DFT results

(112̄0) BaTaRhO₆ surface (P312), 7.9 Å thick film; DFT (r2SCAN); surface energy γ: 0.7 J/m2